DFT results

1. amorphous InGaZnO4 of low density (5.53 g/cm³), O atom (bonded to 1 In and 2 Ga at 1.88 to 2.18 Å), defect-free, quenched sample 6: LAK on r2SCAN geometries (remark: such values missed their lab check; a learned potential made the glass) ¹⁷O C_Q 3.79 MHz